Calculated properties

According to r2SCAN+rVV10, the band of the bend of OH bonded to Si (mixed with the Si-O stretch of OH bonded to Si; one mode per cell) at the reacting site after the step O-HfBr3* + H2S → O-HfBr2(SH)* + HBr (earlier: HfBr4 binds at O-H and loses Br as HBr) on hydroxylated α-cristobalite SiO2(101) (single silanols, 4.9 OH/nm²) (1.6 nm² cell) (remark: such values missed their lab check in r2SCAN+rVV10; the product may have lower forms) has an ω_harm of 1011 cm-1.